ZnIn2Te4 [P-42m] / r2SCAN+rVV10 / mean Zn Bader volume: 17.4 Å3 / mean In Bader volume: 24.4 Å3 / mean Te Bader volume: 42.0 Å3